Q: What does DFT (r2SCAN) give for GaZn2 in I4/mmm?
A: The ΔEf is 0.06 eV/atom.

Q: What does DFT (r2SCAN) give for MoTiN in P4/nmm?
A: The ΔEf is -1.18 eV/atom.